Computed values

- Cd3Mg4ZnS5Se3 in Cm: PBE crystallographic density D_x 3.705 g/cm^3, mean NN distance 2.483 Å, a-axis length 27.90 Å, unit-cell parameter b 4.150 Å, cell length c 7.183 Å, interaxial angle β in the conventional cell 104.8 degrees
- ZrSc5GaTe2 in Amm2: r²SCAN crystallographic density D_x 5.253 g/cm^3, mean NN distance 2.879 Å, a-axis length 3.960 Å, unit-cell parameter b 13.38 Å, cell length c 7.646 Å, average distance from Sc to its 11 nearest neighbors 3.191 Å
- YInGa3Al3N8 in Pm: PBEsol crystallographic density D_x 5.141 g/cm^3, mean NN distance 1.942 Å, a-axis length 7.749 Å, unit-cell parameter b 3.257 Å, cell length c 7.764 Å, interaxial angle β in the conventional cell 92.94 degrees
- Sc2GaAlO6 in R3: PBE crystallographic density D_x 4.413 g/cm^3, mean NN distance 1.962 Å, a-axis length 5.163 Å, cell length c 27.64 Å, average distance from Ga to its 6 nearest neighbors 2.068 Å
- HfTi2Nb2C2N3 in Imm2: r²SCAN crystallographic density D_x 8.155 g/cm^3, mean NN distance 2.182 Å, a-axis length 3.111 Å, unit-cell parameter b 4.420 Å, cell length c 15.58 Å, average distance from Ti to its 6 nearest neighbors 2.190 Å
- Ge3Sn2SiN8 in Pm: PBEsol crystallographic density D_x 5.326 g/cm^3, mean NN distance 1.845 Å, a-axis length 8.115 Å, unit-cell parameter b 3.166 Å, cell length c 8.143 Å, interaxial angle β in the conventional cell 117.4 degrees
- Hf4S4TeSe3 in Cm: PBE+D3(BJ) crystallographic density D_x 6.973 g/cm^3, mean NN distance 2.586 Å, a-axis length 12.28 Å, unit-cell parameter b 7.358 Å, cell length c 8.735 Å, interaxial angle β in the conventional cell 133.3 degrees
- TaNb5Fe7 in R3m: PBEsol crystallographic density D_x 9.815 g/cm^3, mean NN distance 2.531 Å, a-axis length 4.808 Å, cell length c 26.27 Å, average distance from Ta to its 14 nearest neighbors 2.884 Å, average distance from Nb to its 14 nearest neighbors 2.833 Å
- Mg6P3BrCl2 in R32: PBEsol crystallographic density D_x 2.342 g/cm^3, mean NN distance 2.585 Å, a-axis length 7.817 Å, cell length c 15.66 Å, average distance from Cl to its 5 nearest neighbors 2.580 Å, average distance from Br to its 5 nearest neighbors 2.663 Å
- Na3LiCu4O4 in Imm2: PBEsol crystallographic density D_x 3.862 g/cm^3, mean NN distance 1.955 Å, a-axis length 4.616 Å, unit-cell parameter b 8.451 Å, cell length c 8.689 Å, average distance from Li to its 4 nearest neighbors 2.200 Å
- GeSiO4 in I41md: r²SCAN crystallographic density D_x 5.324 g/cm^3, mean NN distance 1.785 Å, a-axis length 6.082 Å, cell length c 5.556 Å, average distance from Ge to its 6 nearest neighbors 1.872 Å
- pyrochlore Lu2Zr2O7 in Fd-3m: PBEsol crystallographic density D_x 7.726 g/cm^3, mean NN distance 2.116 Å, a-axis length 10.35 Å